Relaxed structures from a DFT study of interstitial O near the interface of HfO2/SiO2 on Si(110)

They can include metastable forms and reference structures, such as a clean host or a free molecule. Learned potentials proposed many of the starting structures, and made any amorphous part.

A periodic cell (H4Hf34O131Si122, charge -1, net moment 1 μB), relaxed in r2SCAN:
291
Lattice="10.8885 0 0 0 11.549 0 -0.6497 0.8591 35.8661" pbc="T T T"
Si 2.389 5.86 0.154
Si 6.689 7.968 0.218
Si 2.537 9.867 0.248
Si 6.743 3.956 0.305
Si 8.002 5.995 0.253
Si 1.171 7.916 0.296
Si 7.885 10.029 0.28
Si 2.561 2.137 0.432
Si 1.211 0.226 0.531
Si 6.484 0.369 0.489
Si 8.088 2.044 0.477
Si 1.088 3.949 0.504
Si 3.914 5.968 2.052
Si 5.292 7.911 2.147
Si 5.342 4.073 2.234
Si 9.317 5.987 2.246
Si 10.705 7.923 2.241
Si 3.882 9.811 2.209
Si 9.316 9.862 2.197
Si 3.913 2.189 2.334
Si 5.171 0.22 2.37
Si 10.749 0.179 2.42
Si 9.419 2.107 2.381
Si 10.677 4.064 2.413
Si 2.58 6.002 4.082
Si 6.612 7.912 4.115
Si 7.981 9.83 4.131
Si 6.635 0.213 4.208
Si 7.981 2.142 4.232
Si 2.532 2.183 4.231
Si 6.653 4.09 4.187
Si 8 6.013 4.189
Si 1.184 7.913 4.152
Si 2.56 9.816 4.18
Si 1.239 0.211 4.271
Si 1.193 4.109 4.271
Si 9.361 9.853 6.036
Si 10.718 0.234 6.13
Si 5.273 0.25 6.116
Si 3.932 2.184 6.114
Si 5.294 4.1 6.101
Si 3.921 6.013 6.057
Si 9.366 6.026 6.117
Si 5.279 7.926 6.051
Si 10.737 7.932 6.078
Si 3.943 9.86 6.1
Si 9.362 2.175 6.155
Si 10.727 4.099 6.199
Si 7.959 9.886 7.92
Si 1.235 0.253 7.994
Si 6.637 0.282 8.021
Si 2.598 2.175 8.049
Si 6.639 4.144 8.04
Si 2.583 6.014 8.026
Si 8.012 6.051 8.038
Si 6.616 7.946 7.971
Si 1.26 7.958 7.954
Si 2.602 9.885 8.044
Si 8.001 2.205 8.096
Si 1.23 4.099 8.115
Si -0.105 8.031 9.821
Si 9.366 9.896 9.766
Si -0.155 0.263 9.853
Si 9.462 6.09 9.904
Si 5.223 7.938 9.874
Si 5.346 0.266 9.988
Si 3.974 2.229 9.974
Si 9.441 2.212 9.998
Si 5.295 4.157 9.982
Si 3.95 9.911 10.013
Si -0.125 4.156 10.06
Si 3.822 6.052 10.052
Si 1.289 0.383 11.661
Si 6.689 7.872 11.669
Si 8.104 9.732 11.719
Si 2.487 2.363 11.802
Si 6.866 4.067 11.761
Si 8.118 6.028 11.8
Si 6.814 11.779 11.849
Si 1.015 8.223 11.862
Si 8.179 2.121 11.985
Si 2.377 6.218 12.048
Si 2.591 9.983 11.973
Si 1.053 4.212 12.132
Si 9.981 9.137 13.07
Si 5.381 4.219 13.491
Si 0.145 0.417 13.637
Si 5.299 0.512 13.606
Si 3.925 2.408 13.583
Si 5.456 8.045 13.624
Si 4.243 10.01 13.746
Si 4.025 6.118 13.766
O 10.336 10.52 13.883
Si 8.943 5.742 13.986
Si 9.334 1.94 14.109
Si 10.493 4.015 14.157
O 1.404 0.471 14.719
H 7.745 5.361 14.788
O 6.593 8.254 14.808
H 5.989 0.704 14.898
Si 9.783 7.718 14.85
O 3.337 2.85 15.105
O 5.636 4.108 15.179
O 3.479 5.569 15.268
O 8.422 1.449 15.437
O 4.213 9.883 15.421
O 0.426 7.637 15.508
O 0.307 4.26 15.678
Si 4.106 4.135 15.806
O 7.312 10.601 15.947
O 8.869 8.418 16.031
Si 7.339 8.975 16.037
Si 1.303 11.549 16.248
O 0.502 10.151 16.376
Si 7.81 0.468 16.592
Si 0.962 8.63 16.66
O 2.559 8.642 16.907
Si 3.544 9.941 16.86
O 2.737 11.344 16.946
O 0.513 1.117 17.051
Si -0.121 4.501 17.202
O 9.418 5.408 17.334
O 4.04 4.004 17.405
O 6.688 8.477 17.419
O 6.633 1.219 17.488
O 8.917 11.597 17.71
O 10.4 3.159 18.027
O 0.306 8.184 18.038
O 1.029 5.239 18.084
O 4.486 9.96 18.174
Si 0.466 1.926 18.414
O 7.066 5.901 18.647
Si 8.66 5.801 18.686
Si 6.54 1.73 19.046
O 1.934 2.328 19
O 9.005 7.389 19.09
O 7.297 3.127 19.27
Hf 3.667 3.684 19.299
Hf 6.793 7.928 19.255
Si 10.513 7.975 19.434
Hf 9.152 11.107 19.574
O -0.1 1.03 19.688
O 5.015 2.01 19.67
Si 1.211 5.446 19.7
O 4.705 7.881 19.701
Si 4.183 9.468 19.69
O 2.799 5.527 19.915
O 7.725 9.604 19.903
O 7.282 0.593 19.992
O 9.002 5.019 20.069
O 0.468 6.822 20.2
O 10.368 9.4 20.192
O 2.687 9.779 20.166
O 5.023 4.76 20.447
O 0.558 4.22 20.538
Hf 6.995 4.521 20.664
O 5.224 10.074 20.773
O 6.653 6.685 21.033
Hf 1.594 1.512 21.09
O 3.021 2.954 21.123
Hf 4.434 6.598 21.412
Hf 6.897 10.744 21.626
O 9.011 11.279 21.608
O 3.153 12.03 21.782
Hf 10.069 4.69 21.938
Hf 4.589 2.084 21.96
O 6.384 3.038 22.021
O 3.043 7.942 22.041
O 0.703 11.226 22.051
O 9.495 7.41 22.151
Hf 2.435 10.003 22.164
Hf 9.942 9.412 22.341
O 8.027 5 22.506
O 5.64 11.988 22.63
O 9.437 2.902 22.708
O 7.763 9.189 22.653
O 3.381 5.545 22.813
Hf 7.675 7.076 22.845
O 1.011 2.183 22.855
O 0.513 5.531 23.016
O 0.912 8.775 23.008
O 5.562 7.392 23.111
Hf 10.119 0.9 23.252
Hf 1.766 6.97 23.475
O 3.758 2.864 23.719
Hf 7.554 2.929 23.741
O 3.75 10.02 23.763
O 8.204 1.003 23.891
O 9.782 10.535 23.971
O 5.975 4.673 24.441
Hf 4.007 4.804 24.537
Hf 4.844 8.493 24.622
O 6.247 10.132 24.647
Hf 4.93 11.687 24.579
O 6.025 1.872 24.8
Hf 1.888 2.296 24.751
O 8.322 6.644 24.76
O 3.312 7.111 24.855
O 0.158 1.186 25.034
O 3.091 0.762 25.266
O 2.073 4.271 25.273
O 0.671 6.798 25.379
Hf 8.225 10.548 25.428
O 7.938 3.506 25.654
Hf 7.124 5.425 26.039
O 5.857 7.083 26.001
O 9.589 9.148 25.974
Hf 9.768 7.288 26.131
O 8.847 12.045 26.493
O 3.892 5.398 26.649
O 4.476 9.229 26.602
O 5.22 11.801 26.637
Hf 6.439 2.315 26.745
Hf 1.743 5.666 26.806
O 1.581 2.059 26.905
O 7.338 9.88 27.117
Hf -0.134 12.091 27.058
O 4.386 2.56 27.18
Hf 3.226 0.801 27.424
O 6.229 4.239 27.429
O 8.546 6.122 27.354
O 1.715 10.841 27.377
Hf 4.442 7.33 27.457
O 0.128 4.679 27.571
O 2.425 7.533 27.613
Hf 5.675 10.211 27.934
O -0.162 7.429 27.998
Hf 1.102 9.039 28.264
Hf 4.385 4.168 28.422
O 10.358 10.455 28.443
O 6.783 1.577 28.519
O -0.457 1.774 28.496
O 2.445 4.557 28.482
Hf 1.023 3.049 28.723
O 5.317 8.497 28.939
Hf 9.755 5.677 28.998
O 4.898 6.05 29.022
O 4.266 11.443 29.031
O 2.62 1.845 29.278
O 8.233 4.63 29.743
O 8.032 11.276 29.7
Si 9.504 10.629 29.823
Si 7.292 1.139 29.978
O 0.177 4.356 30.134
O 1.73 8.979 30.067
O 4.697 3.292 30.3
O 9.236 9.147 30.304
Hf 4.094 1.149 30.613
O 8.318 2.195 30.61
Hf 5.343 7.212 30.633
O 9.732 6.729 30.671
O -0.453 11.467 30.839
O 6.017 0.901 30.934
O 7.213 7.548 31.007
Si 8.157 3.737 31.081
Si 8.774 7.902 31.201
O 3.981 8.399 31.37
Si 2.385 8.48 31.484
O 0.426 2.307 31.592
Si 0.044 3.891 31.703
Si 5.183 4.037 31.711
O 4.817 5.585 31.704
O 6.778 3.892 31.899
O 1.793 7.021 31.861
Si -0.221 0.888 32.097
O 9.382 4.063 32.115
O 3.283 11.747 32.112
O 1.1 4.649 32.654
O 8.962 8.357 32.739
O 1.97 9.491 32.662
O 4.393 3.071 32.775
O 9.278 1.113 32.882
Si 1.279 6.199 33.15
Si 2.268 11.008 33.136
O 0.856 11.783 33.087
O -0.196 6.638 33.603
Si 9.574 7.693 34.062
Si 4.329 3.043 34.415
O 2.264 6.425 34.433
Si 8.943 1.145 34.46
O 2.746 10.935 34.688
O 8.142 11.326 34.82
O 8.131 2.492 34.872
O 2.783 3.062 34.879
O 5.099 4.397 34.892
O 8.426 6.89 34.862
H 5.138 8.789 34.891
O 5.013 1.677 34.961
O -0.621 8.852 34.95
O -0.529 1.228 35.191
H -0.506 4.639 35.227

A periodic cell (H4Hf34O131Si122, charge -1, net moment 1 μB), relaxed in r2SCAN:
291
Lattice="10.8885 0 0 0 11.549 0 -0.6497 0.8591 35.8661" pbc="T T T"
Si 2.435 5.871 0.156
Si 8.05 6.016 0.25
Si 6.75 7.996 0.233
Si 2.571 9.885 0.237
Si 6.789 3.979 0.31
Si 1.215 7.928 0.305
Si 7.951 10.052 0.327
Si 1.259 0.256 0.514
Si 6.542 0.391 0.507
Si 8.136 2.073 0.49
Si 2.622 2.155 0.455
Si 1.142 3.96 0.52
Si 3.965 5.987 2.059
Si 5.396 4.095 2.239
Si 9.371 5.997 2.245
Si 5.347 7.929 2.156
Si 3.929 9.822 2.197
Si 3.979 2.205 2.349
Si 10.761 7.932 2.267
Si 9.363 9.867 2.256
Si 5.224 0.227 2.382
Si 10.792 0.19 2.389
Si 9.467 2.121 2.391
Si 10.731 4.076 2.427
Si 2.634 6.008 4.093
Si 6.66 7.909 4.137
Si 1.293 0.211 4.221
Si 6.681 0.206 4.225
Si 8.019 2.141 4.231
Si 2.586 2.181 4.233
Si 6.703 4.098 4.194
Si 8.052 6.016 4.185
Si 1.234 7.913 4.19
Si 2.608 9.815 4.168
Si 8.029 9.824 4.2
Si 1.251 4.111 4.286
Si 5.321 0.216 6.136
Si 10.76 0.216 6.056
Si 3.982 2.164 6.124
Si 5.335 4.086 6.108
Si 3.952 5.999 6.08
Si 9.405 6.01 6.117
Si -0.103 7.915 6.131
Si 5.328 7.907 6.072
Si 3.981 9.827 6.096
Si 9.4 9.832 6.128
Si 9.405 2.156 6.151
Si 10.767 4.085 6.199
Si 1.297 0.213 7.877
Si 2.618 2.153 8.035
Si 6.689 4.073 8.04
Si 8.031 6.003 8.018
Si 6.665 7.913 8
Si 2.629 9.833 8.025
Si 6.68 0.223 8.056
Si 8.05 2.145 8.098
Si 1.242 4.063 8.133
Si 2.61 5.976 8.055
Si 1.265 7.919 8.052
Si 8.023 9.83 8.054
Si -0.106 11.74 9.685
Si 9.44 6.004 9.899
Si 5.296 7.889 9.922
Si 9.444 2.102 10.013
Si 3.943 2.161 9.986
Si 5.352 4.053 9.981
Si 3.946 5.953 10.019
Si -0.116 7.931 9.959
Si 3.964 9.835 9.996
Si 9.399 9.851 9.98
Si 5.316 11.77 9.971
Si -0.144 4.07 10.06
Si 1.266 11.752 11.52
Si 2.424 2.206 11.809
Si 6.875 4.025 11.808
Si 8.108 6.005 11.793
Si 6.721 7.887 11.774
Si 1.266 7.889 11.87
Si 2.571 9.844 11.93
Si 6.701 11.781 11.869
Si 8.143 2.069 12.007
Si 2.546 5.943 11.957
Si 8.055 9.824 11.962
Si 1.032 4.069 12.128
O -0.103 11.78 12.443
Si 5.389 4.096 13.54
Si 5.162 0.43 13.608
Si 3.851 2.339 13.589
Si 5.362 7.979 13.659
Si 4.111 9.917 13.733
Si 4.051 5.986 13.778
Si 9.31 6.016 13.795
Si -0.045 7.807 13.789
Si 9.399 9.615 13.957
Si 10.453 11.71 14.014
Si 10.429 3.993 14.167
Si 9.068 2.002 14.263
O 1.081 11.815 14.709
H 5.827 0.697 14.886
H 8.315 6.236 14.884
O 6.27 8.269 15.005
O 3.28 2.768 15.124
O 5.621 3.962 15.226
O 0.858 7.831 15.209
O 3.479 5.468 15.283
O 8.701 9.122 15.381
O 3.841 9.715 15.369
O 8.049 1.61 15.538
O 0.261 4.249 15.678
Si 4.083 4.029 15.838
Si 7.198 9.158 15.965
O 6.848 10.746 16.088
Si 1.212 11.522 16.284
O 0.396 10.14 16.516
Si 0.925 8.61 16.61
Si 7.507 0.573 16.67
Si 3.44 9.924 16.893
O 2.682 11.364 16.918
O 0.469 1.141 17.056
Si -0.141 4.512 17.204
O 2.426 8.687 17.22
O 4.005 3.92 17.439
O 9.39 5.399 17.364
O 7.059 8.478 17.41
O 6.382 1.308 17.602
O -0.025 7.96 17.719
O 8.707 11.663 17.677
O 1.046 5.249 18.036
O 10.387 3.182 18.054
O 4.507 9.956 18.118
Si 0.437 1.941 18.428
Si 8.621 5.759 18.714
O 7.028 5.874 18.671
O 1.903 2.318 19.031
Si 6.449 1.772 19.153
O 8.957 7.335 19.174
Hf 6.82 7.931 19.234
O 7.249 3.144 19.336
Si 10.465 7.992 19.261
Hf 3.616 3.716 19.35
Hf 9.091 11.136 19.516
Si 1.223 5.539 19.64
O -0.152 1.033 19.676
O 4.735 7.911 19.681
Si 4.201 9.495 19.661
O 4.948 2.047 19.799
O 2.81 5.585 19.881
O 7.698 9.621 19.92
O 7.228 0.616 20.033
O 0.547 6.969 20.049
O 10.361 9.441 19.981
O 8.973 4.978 20.095
O 2.706 9.814 20.139
O 0.556 4.351 20.508
O 4.994 4.775 20.499
Hf 6.97 4.544 20.718
O 5.208 10.12 20.764
O 6.66 6.705 21.039
Hf 1.583 1.485 21.088
O 2.961 2.976 21.163
Hf 4.445 6.63 21.416
Hf 6.885 10.762 21.639
O 9.013 11.284 21.558
O 3.145 12.041 21.806
Hf 10.065 4.667 21.938
Hf 4.554 2.114 21.996
O 3.054 7.966 22.027
O 0.698 11.209 22.005
O 6.361 3.06 22.064
O 9.506 7.433 22.096
Hf 2.456 10.004 22.145
Hf 9.959 9.425 22.243
O 8.042 5.015 22.539
O 7.776 9.204 22.635
O 5.622 12.014 22.639
O 9.42 2.873 22.69
O 0.987 2.175 22.846
O 3.369 5.575 22.809
Hf 7.699 7.115 22.831
O 0.488 5.551 23.012
O 0.913 8.781 22.951
O 5.571 7.409 23.112
Hf 10.117 0.879 23.235
Hf 1.755 6.982 23.462
O 3.727 2.902 23.747
Hf 7.554 2.915 23.747
O 3.751 10.025 23.766
O 8.204 0.972 23.889
O 9.782 10.494 23.906
O 5.955 4.693 24.454
Hf 3.989 4.841 24.547
Hf 4.848 8.499 24.626
O 6.257 10.135 24.625
Hf 4.939 11.685 24.583
O 6.023 1.883 24.793
Hf 1.881 2.306 24.755
O 8.32 6.715 24.76
O 3.305 7.129 24.844
O 0.163 1.154 25.02
O 3.101 0.774 25.265
O 2.052 4.289 25.284
O 0.667 6.819 25.369
Hf 8.252 10.549 25.398
O 7.936 3.523 25.647
Hf 7.131 5.45 26.023
O 5.848 7.092 26.003
O 9.674 9.212 25.998
Hf 9.776 7.338 26.127
O 8.853 12.034 26.484
O 4.491 9.247 26.611
O 5.249 11.819 26.641
Hf 6.422 2.349 26.738
O 3.873 5.424 26.657
Hf 1.727 5.688 26.816
O 1.577 2.057 26.895
O 7.348 9.842 27.064
Hf -0.128 12.076 27.051
O 4.377 2.579 27.174
O 8.556 6.147 27.342
Hf 3.237 0.805 27.419
O 6.213 4.28 27.411
O 1.724 10.846 27.381
Hf 4.45 7.346 27.469
O 0.122 4.67 27.569
O 2.437 7.557 27.615
Hf 5.715 10.213 27.929
O -0.132 7.415 27.985
Hf 1.109 9.048 28.264
Hf 4.376 4.184 28.423
O 10.36 10.448 28.448
O 6.786 1.662 28.522
O -0.453 1.761 28.489
O 2.437 4.565 28.483
Hf 1.018 3.047 28.714
O 5.365 8.501 28.941
Hf 9.759 5.681 28.985
O 4.888 6.062 29.033
O 4.284 11.448 29.02
O 2.625 1.847 29.265
O 8.009 11.303 29.625
O 8.242 4.634 29.737
Si 9.47 10.631 29.802
Si 7.294 1.17 29.962
O 0.181 4.356 30.131
O 1.722 8.981 30.074
O 4.688 3.302 30.302
O 9.14 9.159 30.274
Hf 4.101 1.153 30.598
O 8.336 2.198 30.615
O 9.746 6.753 30.648
Hf 5.354 7.211 30.645
O -0.504 11.461 30.836
O 6.026 0.916 30.922
Si 8.169 3.744 31.077
O 7.219 7.512 31.073
Si 8.777 7.906 31.204
O 3.989 8.407 31.354
Si 2.393 8.476 31.481
O 0.422 2.301 31.581
Si 0.053 3.889 31.699
Si 5.189 4.042 31.712
O 4.816 5.588 31.711
O 6.786 3.901 31.885
O 1.815 7.011 31.857
Si -0.233 0.883 32.085
O 9.392 4.073 32.112
O 3.285 11.745 32.091
O 1.114 4.642 32.651
O 9.029 8.384 32.727
O 1.99 9.479 32.669
O 4.423 3.074 32.787
O 9.278 1.117 32.889
Si 1.305 6.191 33.15
Si 2.274 11.006 33.119
O 0.853 11.759 33.052
O -0.166 6.64 33.608
Si 9.613 7.707 34.058
Si 4.379 3.054 34.428
O 2.294 6.422 34.43
Si 9.004 1.181 34.478
O 2.761 10.957 34.668
O 8.449 6.91 34.84
O 8.175 2.517 34.885
O 2.835 3.079 34.898
O 5.152 4.411 34.896
H 5.196 8.832 34.906
O 8.253 11.353 34.9
O 5.066 1.69 34.978
O -0.587 8.852 34.967
O -0.437 1.325 35.141
H -0.45 4.646 35.243

A periodic cell (H4Hf34O131Si122, charge -2), relaxed in r2SCAN:
291
Lattice="10.8885 0 0 0 11.549 0 -0.6497 0.8591 35.8661" pbc="T T T"
Si 2.451 5.891 0.164
Si 6.769 8.018 0.231
Si 2.585 9.901 0.243
Si 6.803 3.997 0.307
Si 8.062 6.032 0.258
Si 1.229 7.946 0.31
Si 7.974 10.07 0.329
Si 1.276 0.278 0.512
Si 6.564 0.41 0.507
Si 8.156 2.094 0.481
Si 2.64 2.174 0.459
Si 1.16 3.98 0.525
Si 3.983 6.008 2.062
Si 5.413 4.114 2.231
Si 9.384 6.016 2.248
Si 5.366 7.948 2.154
Si 3.948 9.842 2.197
Si 10.775 7.951 2.27
Si 9.379 9.887 2.257
Si 5.244 0.247 2.378
Si 10.809 0.209 2.384
Si 9.483 2.139 2.383
Si 3.997 2.224 2.35
Si 10.747 4.096 2.429
Si 2.649 6.026 4.092
Si 6.676 7.925 4.14
Si 1.309 0.229 4.216
Si 6.695 0.223 4.224
Si 2.6 2.197 4.23
Si 8.031 2.157 4.217
Si 6.717 4.114 4.187
Si 8.066 6.032 4.186
Si 1.25 7.929 4.193
Si 2.622 9.83 4.165
Si 8.042 9.841 4.2
Si 1.268 4.128 4.288
Si 5.33 0.225 6.136
Si 10.772 0.229 6.051
Si 3.992 2.178 6.124
Si 9.416 2.172 6.138
Si 5.346 4.097 6.101
Si 3.96 6.01 6.081
Si 9.417 6.022 6.118
Si -0.092 7.925 6.128
Si 5.339 7.917 6.066
Si 3.99 9.837 6.095
Si 9.413 9.845 6.126
Si -0.109 4.095 6.198
Si 1.31 0.219 7.874
Si 2.624 2.158 8.034
Si 6.696 4.076 8.036
Si 8.035 6.006 8.014
Si 6.68 7.924 7.989
Si 2.637 9.836 8.019
Si 8.032 9.838 8.04
Si 6.688 0.229 8.056
Si 8.06 2.147 8.084
Si 1.245 4.065 8.139
Si 2.614 5.975 8.057
Si 1.273 7.921 8.053
Si -0.106 11.739 9.674
Si 9.439 5.999 9.898
Si 5.31 7.887 9.911
Si 9.435 2.09 10.002
Si 3.941 2.16 9.989
Si 5.354 4.051 9.975
Si 3.959 5.959 10.016
Si -0.119 7.928 9.957
Si 3.972 9.832 9.99
Si 9.398 9.854 9.973
Si 5.32 11.772 9.967
Si -0.149 4.059 10.061
Si 1.261 11.748 11.513
Si 2.416 2.201 11.807
Si 6.869 4.016 11.803
Si 8.101 5.997 11.79
Si 6.721 7.883 11.772
Si 2.552 5.941 11.936
Si 1.268 7.884 11.866
Si 2.567 9.838 11.917
Si 6.704 11.781 11.869
Si 8.146 2.069 12
Si 8.054 9.82 11.958
Si 1.033 4.07 12.13
O -0.108 11.759 12.438
Si 5.388 4.081 13.538
Si 5.159 0.416 13.608
Si 3.846 2.325 13.588
Si 5.351 7.962 13.649
Si 4.104 9.904 13.718
Si 4.044 5.971 13.766
Si 9.305 6 13.789
Si -0.054 7.795 13.779
Si 9.395 9.613 13.95
Si 10.426 11.725 14.005
Si 10.414 3.967 14.148
Si 9.03 2.012 14.265
O 1.054 11.832 14.715
H 5.803 0.677 14.899
H 8.318 6.223 14.884
O 6.242 8.241 15.018
O 3.276 2.75 15.13
O 5.616 3.952 15.232
O 0.847 7.801 15.209
O 3.47 5.456 15.279
O 8.683 9.117 15.373
O 3.814 9.706 15.358
O 8.036 1.575 15.561
O 0.253 4.23 15.67
Si 4.076 4.019 15.829
Si 7.183 9.134 15.956
O 6.814 10.714 16.112
Si 1.192 11.507 16.278
O 0.387 10.119 16.5
Si 0.918 8.591 16.598
Si 7.482 0.54 16.675
Si 3.424 9.913 16.881
O 2.662 11.351 16.919
O 0.439 1.099 17.086
Si -0.145 4.498 17.189
O 2.415 8.674 17.222
O 3.995 3.913 17.439
O 9.389 5.389 17.367
O 7.062 8.452 17.41
O 6.361 1.278 17.618
O -0.034 7.952 17.72
O 8.679 11.627 17.693
O 1.041 5.235 18.033
O 10.385 3.175 18.055
O 4.492 9.943 18.111
Si 0.424 1.929 18.435
Si 8.621 5.746 18.715
O 7.026 5.854 18.681
O 1.895 2.303 19.034
Si 6.44 1.754 19.159
O 8.953 7.321 19.181
Hf 6.817 7.918 19.226
O 7.24 3.126 19.341
Hf 3.61 3.702 19.341
Si 10.461 7.982 19.259
Hf 9.087 11.126 19.522
Si 1.218 5.529 19.633
O -0.168 1.037 19.695
O 4.73 7.902 19.68
Si 4.191 9.485 19.652
O 4.939 2.035 19.806
O 2.805 5.575 19.88
O 7.688 9.605 19.93
O 7.223 0.605 20.048
O 0.542 6.958 20.048
O 10.354 9.428 19.988
O 8.97 4.964 20.098
O 2.696 9.801 20.137
O 0.553 4.343 20.509
O 4.988 4.764 20.495
Hf 6.964 4.533 20.715
O 5.193 10.114 20.76
O 6.651 6.692 21.043
Hf 1.577 1.481 21.088
O 2.953 2.97 21.165
Hf 4.438 6.619 21.406
Hf 6.873 10.744 21.636
O 9.003 11.268 21.57
O 3.138 12.033 21.807
Hf 10.061 4.658 21.936
Hf 4.546 2.108 21.996
O 3.048 7.957 22.026
O 0.692 11.202 22.007
O 6.352 3.055 22.07
O 9.498 7.421 22.1
Hf 2.448 9.996 22.139
Hf 9.949 9.414 22.247
O 8.037 5.003 22.541
O 7.771 9.192 22.648
O 5.621 12.006 22.636
O 9.414 2.863 22.687
O 0.981 2.17 22.849
O 3.363 5.569 22.808
Hf 7.69 7.102 22.832
O 0.482 5.544 23.014
O 0.907 8.772 22.95
O 5.564 7.404 23.112
Hf 10.114 0.87 23.234
Hf 1.751 6.975 23.458
Hf 7.551 2.909 23.745
O 3.719 2.903 23.75
O 3.743 10.02 23.763
O 8.203 0.966 23.899
O 9.783 10.489 23.912
O 5.951 4.691 24.458
Hf 3.984 4.838 24.546
Hf 4.842 8.497 24.621
O 6.248 10.133 24.625
Hf 4.928 11.683 24.576
O 6.017 1.879 24.792
Hf 1.876 2.307 24.754
O 8.318 6.697 24.761
O 3.301 7.125 24.843
O 0.159 1.153 25.02
O 3.092 0.775 25.264
O 2.047 4.291 25.284
O 0.664 6.818 25.369
Hf 8.244 10.551 25.394
O 7.93 3.518 25.647
Hf 7.126 5.445 26.026
O 5.848 7.092 26.002
O 9.648 9.198 25.994
Hf 9.77 7.328 26.126
O 8.855 12.032 26.483
O 4.483 9.246 26.606
O 5.234 11.82 26.636
Hf 6.416 2.344 26.736
O 3.872 5.423 26.657
Hf 1.725 5.687 26.815
O 1.574 2.062 26.896
O 7.339 9.861 27.068
Hf -0.13 12.082 27.05
O 4.374 2.581 27.177
O 8.551 6.145 27.345
Hf 3.231 0.809 27.419
O 6.214 4.273 27.417
O 1.724 10.848 27.379
Hf 4.447 7.347 27.466
O 0.12 4.675 27.569
O 2.433 7.557 27.612
Hf 5.701 10.218 27.926
O -0.137 7.42 27.985
Hf 1.108 9.049 28.265
Hf 4.375 4.188 28.425
O 10.362 10.454 28.442
O 6.792 1.636 28.511
O -0.458 1.771 28.485
O 2.435 4.567 28.484
Hf 1.016 3.05 28.722
O 5.359 8.504 28.935
Hf 9.758 5.687 28.991
O 4.89 6.065 29.03
O 4.28 11.455 29.02
O 2.624 1.852 29.267
O 8.02 11.297 29.643
O 8.242 4.638 29.737
Si 9.487 10.639 29.807
Si 7.3 1.165 29.959
O 0.184 4.369 30.129
O 1.73 8.984 30.069
O 4.695 3.308 30.3
O 9.185 9.162 30.283
Hf 4.104 1.161 30.602
O 8.337 2.203 30.603
Hf 5.36 7.218 30.642
O 9.743 6.753 30.654
O -0.481 11.479 30.825
O 6.029 0.918 30.917
Si 8.174 3.745 31.076
O 7.225 7.54 31.053
Si 8.786 7.917 31.211
O 3.996 8.415 31.348
Si 2.4 8.481 31.48
O 0.436 2.314 31.569
Si 0.061 3.901 31.7
Si 5.196 4.045 31.715
O 4.83 5.594 31.705
O 6.792 3.902 31.885
O 1.825 7.015 31.85
Si -0.217 0.896 32.083
O 9.398 4.074 32.108
O 3.297 11.744 32.086
O 1.122 4.654 32.648
O 9.023 8.392 32.733
O 1.996 9.486 32.663
O 4.427 3.077 32.783
O 9.294 1.129 32.881
O 0.87 11.77 33.042
Si 2.286 11.011 33.122
Si 1.312 6.204 33.153
O -0.164 6.655 33.586
Si 9.623 7.72 34.064
Si 4.394 3.066 34.431
O 2.3 6.445 34.426
Si 9.024 1.201 34.476
O 2.775 10.965 34.665
O 8.465 6.919 34.845
O 8.194 2.538 34.869
O 2.851 3.098 34.895
O 5.175 4.424 34.878
H 5.217 8.854 34.902
O 8.277 11.371 34.898
O 5.082 1.701 34.973
O -0.566 8.866 34.959
O -0.41 1.35 35.125
H -0.427 4.669 35.242
